First-principles data

Co (cobalt metal) (space group Fm-3m), substitutional Ti-Ti pair on Co sites, supercell size: 108 sites / PBEsol on rescaled r²SCAN geometries (remark: not checked against measurements; only an order of magnitude, with no vibrational entropy) / log₁₀ K_pair at 100 °C (dilute-limit equilibrium ratio of pair concentration to the product of isolated-solute concentrations, all per host atom) 1.3 / log₁₀ K_pair at 400 °C (dilute-limit equilibrium ratio of pair concentration to the product of isolated-solute concentrations, all per host atom) 1.1
NiSi (nickel monosilicide) (space group Pnma), defect pair of interstitial hydrogen and off-center carbon substituting for nickel, MnP-type, supercell with 96 lattice sites / PBEsol on rescaled r²SCAN geometries (remark: not checked against measurements; may include binding to the vacancy beside C; the interaction reaches far, so further shells and periodic images may matter; only an order of magnitude, with no vibrational entropy) / log₁₀ K_pair at 100 °C (dilute-limit equilibrium ratio of pair concentration to the product of isolated-solute concentrations, all per host atom) 12.0 / log₁₀ K_pair at 400 °C (dilute-limit equilibrium ratio of pair concentration to the product of isolated-solute concentrations, all per host atom) 6.8